Calculated properties

At the MS1 level, orthorhombic Lu3 S1 Se2 (Immm) (remark: doubtful: it includes the strain energy of another functional's geometry) shows a formation energy per atom of -1.7 eV atom⁻¹. According to r2SCAN meta-GGA, Ca2ScIn3O8 (Cm) has a formation energy per atom of -2.6 eV atom⁻¹. At the DFT (PBEsol) level, Cs4Ca4AsPSb2 (Aem2) shows a formation energy per atom of -0.8 eV atom⁻¹. According to DFT (PBEsol), trigonal Fe2 Ge1 Ni3 (P-3m1) has a formation energy per atom of -0.1 eV atom⁻¹. According to SevenNet-l3i5 (machine-learned potential), monoclinic Cd1 Mg2 Te4 Zn1 (Pm) has a formation energy per atom of -0.7 eV atom⁻¹. At the PET-OMAD-S (machine-learned potential) level, tetragonal Cu2 Hg1 S4 Si1 (I-42m) shows a formation energy per atom of -0.4 eV atom⁻¹. At the BLYP level, orthorhombic Ir1 Si1 Ti1 (Pnma) (remark: doubtful: it includes the strain energy of another functional's geometry) shows a formation energy per atom of -0.8 eV atom⁻¹. At the PET-OMat-S (machine-learned potential) level, tetragonal Ag3 Ru1 Sc4 (P4/mmm) shows a formation energy per atom of -0.4 eV atom⁻¹. According to optPBE-vdW, monoclinic Li5 Pt1 (C2/m) has a formation energy per atom of -0.3 eV atom⁻¹. According to r2SCAN+D3(BJ), triclinic C6H5FN2 (P-1) has a formation energy per atom of -0.2 eV atom⁻¹. At the HSE06 hybrid DFT level, Sr2Au3Ag4 (Fmmm) shows a formation energy per atom of -0.3 eV atom⁻¹. At the N12 level, monoclinic Br4 Cl2 Rh1 Tl2 (C2/m) (remark: doubtful: it includes the strain energy of another functional's geometry) shows a formation energy per atom of -0.6 eV atom⁻¹. At the DFT (PBEsol) level, orthorhombic Al1 Ge1 N1 O2 (Imma) shows a formation energy per atom of -1.3 eV atom⁻¹. At the PET-OMat-S (machine-learned potential) level, orthorhombic B1 In3 N4 (Imm2) shows a formation energy per atom of 0.2 eV atom⁻¹. According to WC, monoclinic Fe1 Ni1 Se4 (P21/c) (remark: doubtful: it includes the strain energy of another functional's geometry) has a formation energy per atom of -0.4 eV atom⁻¹. According to r2SCAN meta-GGA, PdGe2 (C2/m) has a formation energy per atom of -0.1 eV atom⁻¹. At the SevenNet-l3i5 (machine-learned potential) level, triclinic Nb1 O6 Pb1 Ta1 (P-1) (33% unlike-species pairs, P-1 ordering) shows a formation energy per atom of -2.4 eV atom⁻¹. According to r2SCAN meta-GGA, Al7NSb6 (I-4m2) has a formation energy per atom of -0.2 eV atom⁻¹. According to DFT-LDA, Zn3SiO2F6 (P-3m1) (remark: doubtful: it includes the strain energy of another functional's geometry) has a formation energy per atom of -2.7 eV atom⁻¹. According to DFT (PBEsol), tetragonal Au2 Mg1 Se4 Si1 (I-42m) has a formation energy per atom of -0.4 eV atom⁻¹. According to SCAN, CdHgTiSe4 (I-4) (remark: doubtful: it includes the strain energy of another functional's geometry) has a formation energy per atom of -0.7 eV atom⁻¹. At the DFT (PBEsol) level, orthorhombic Hg1 Li2 S2 Se2 Si1 (Ama2) shows a formation energy per atom of -0.8 eV atom⁻¹. According to r2SCAN meta-GGA, tetragonal Pd1 Si2 V2 (P4/mbm) has a formation energy per atom of -0.5 eV atom⁻¹. At the BEEF-vdW level, orthorhombic Ba1 Ca3 S4 (Cmmm) shows a formation energy per atom of -2.2 eV atom⁻¹. According to SevenNet-l3i5 (machine-learned potential), rhombohedral Al1 Ca1 Cu2 (R-3m) has a formation energy per atom of -0.2 eV atom⁻¹. At the DFT (PBEsol) level, Bi6GeTe3Se2 (C2/m) shows a formation energy per atom of -0.1 eV atom⁻¹. According to LAK, orthorhombic Ag2 Bi1 K3 Na1 Sb1 (Imm2) (remark: doubtful: it includes the strain energy of another functional's geometry) has a formation energy per atom of -0.4 eV atom⁻¹. At the RPA@r2SCAN level, monoclinic Mg1 O4 Sn1 Zn2 (P2/m) shows a formation energy per atom of -1.6 eV atom⁻¹. According to rSCAN, YPdAu4 (F-43m) (remark: doubtful: it includes the strain energy of another functional's geometry) has a formation energy per atom of -0.5 eV atom⁻¹. According to PET-MAD-S 1.6 (machine-learned potential), rhombohedral B1 P4 Sc3 (R3m) has a formation energy per atom of -0.6 eV atom⁻¹. According to LAK, tetragonal Ba1 Fe2 O5 Y1 (P4/mmm) (remark: not the ground state; doubtful: it includes the strain energy of another functional's geometry) has a formation energy per atom of -2.6 eV atom⁻¹. At the DFT (PBEsol) level, InGa6N5As2 (R3m) shows a formation energy per atom of -0.3 eV atom⁻¹.